First-principles data

PBEsol predicts that Ni5Al4Ge (P4/mmm) has a lowest zone-center optical phonon frequency (negative if imaginary) of 70.48 1/cm.

AM05 gives LaAlF6 (Fm-3m) (-2% uniaxial strain along [110]) a cell volume per atom of 17.9 A^3/atom.

MACE-MPA-0 (machine-learned potential) predicts that W4Ni3 (P6/mmm) has a lowest zone-center optical phonon frequency (negative if imaginary) of -35.76 1/cm.

PBEsol predicts that MgCd6S3Se4 (R3m) has a cell volume per atom of 20.9 A^3/atom.